Computed values

SevenNet-0 (machine-learned potential) predicts that PbZrP2O8 in P-3m1 has a volume of 14.8 Å³/atom.

TASK gives SrCd3O4 in Pm-3m a calculated smallest direct gap of 1.378 eV.

HSEsol predicts that PtPdAgMg in Pmmm has a volume of 15.4 Å³/atom.

r²SCAN+rVV10 gives WNi3 in Pm-3n a formation energy of -0.02 eV/atom.

PBEsol predicts that CaSc2SnO6 in R3 has a bulk modulus of 158 GPa.

r²SCANh gives Cd2MgS3 in P6_3mc a calculated band gap of 2.74 eV.

WC predicts that Rh6GaSn in Cmmm has a calculated band gap of 0.00 eV.

r2SCAN predicts that Ga2Al2PAs3 in Fmm2 (+0.75% biaxial strain in the (001) plane) has a longest distance from P to its first shell of neighbours of 2.390 Å and a strain normal to the (001) plane of -0.685 %.

PBEsol predicts that Ba3Ca3Bi2SbH3 in R32 (at 8 GPa) has a calculated band gap of 0.18 eV.

PET-OMat-S (machine-learned potential) gives Pt2GaSi in P4/mmm an elastic constant C11 of 177.2 GPa, an elastic constant C12 of 169.7 GPa, an elastic constant C13 of 118.3 GPa, an elastic constant C33 of 153.9 GPa and an elastic constant C44 of -95.41 GPa.

HSE06 gives Zr6Sn2O in Fm-3m a density of states within about 0.2 eV of the Fermi level of 0.893 states/eV per atom.

PET-OMAD-S (machine-learned potential) gives Rh4Bi4Se3S in R3 (+0.8% uniaxial strain along [11-20]) (remark: without LO-TO splitting) a highest zone-center phonon of 286 cm-1.

PET-MAD-S 1.6 (machine-learned potential) predicts that InAl3N2As2 in P3m1 has a volume of 17.5 Å³/atom.

SevenNet-0+D3(BJ) (machine-learned potential) gives MgCdZn2Te4 in Cm an elastic Debye temperature of 164.2 K.

PBEsol predicts that Cs2SrMnI4Br2 in I4/mmm has a magnetic moment of 0.50 μB/atom.

HSE06 gives Cu2HgSiSeS2Te in Cm (-1% uniaxial strain along [100]) a longest distance from Se to its first shell of neighbours of 2.603 Å and a mean transverse strain of 0.276 %.

When SnO2 (tetragonal) is measured, the band gap is 3.6 eV (bulk value). GW (G₀W₀@PBEsol) predicts that SnO2 in Pnma has a calculated band gap of 2.53 eV.

PBEsol predicts that NaLuS2 in R-3m (remark: without LO-TO splitting) has a highest zone-center phonon of 283 cm-1.

LDA predicts that InGaBi2O8 in P-1 has a volume of 12.6 Å³/atom.

r2SCAN predicts that HfNbV2C4 in Cmmm has a volume of 10.5 Å³/atom.

SevenNet-0 (machine-learned potential) predicts that Cd5MgS6 in C2/m has a formation energy of -0.65 eV/atom.

PET-OMAD-S (machine-learned potential) gives Cu3Sn in P6_3/mmc (+0.75% shear strain between [1-100] and [11-20]) (remark: without LO-TO splitting) a highest zone-center phonon of 217 cm-1.

PBEsol gives NiCoGe2Si2 in R3m a formation energy of -0.37 eV/atom.

rVV10 predicts that CdTlF6 in P-1 (remark: doubtful: it relaxed to a cell whose proportions differ from the given one's by over 8%) has a bulk modulus of 24 GPa.

PBEsol predicts that InGaAl2Sb4 in P-4m2 has a hole mass (harmonic mean over directions) of 0.085 m_e, a shear modulus (Hill average) of 26.85 GPa, a Young's modulus (Hill average) of 68.42 GPa, an elastic constant C11 of 91.81 GPa and an elastic constant C12 of 22.00 GPa.

HSE06 predicts that CdCN2 in R-3m (+3.6% shear strain between [11-20] and [1-100]) (remark: without LO-TO splitting) has a highest zone-center phonon of 2058 cm-1.

r2SCAN gives Cs2PbF6 in P-3m1 (at 6 GPa) a volume of 17.0 Å³/atom.

HSE06 gives Ca2AgY in P4mm (on the lattice of Ca2MgY) a calculated band gap of 0.00 eV.

r2SCAN gives ScIr2In in Fm-3m a density of states within about 0.2 eV of the Fermi level of 0.179 states/eV per atom, a mean Fermi velocity of 4.358 10⁵ m/s, an elastic constant C44 of 115.8 GPa, a Poisson's ratio (Hill average) of 0.331, a longitudinal speed of sound in a polycrystal of 4.628 km/s and a transverse speed of sound in a polycrystal of 2.328 km/s.

HSE06 gives Zn2GeTe4 in I-42m (+0.75% uniaxial strain along [100]) a calculated band gap of 1.36 eV.

PBEsol gives ZrTi2Mo in P4/mmm a volume of 17.4 Å³/atom.

BEEF-vdW predicts that Sn3ZrS7Te in P3m1 (remark: doubtful: it relaxed to a cell whose proportions differ from the given one's by over 8%) has a formation energy of -0.64 eV/atom.